DFT results

Calculations on Ge₂Si (I4/mmm) (initial structure: MoSi₂ type) with r2SCAN-L yield a mean density of states in a window of roughly ±0.2 eV centred on E_F of 0.453 states/eV per atom, a Fermi-surface average of v_F of 9.995 10⁵ m/s and a total energy with respect to the I4/mmm structure of 46.77 meV per atom.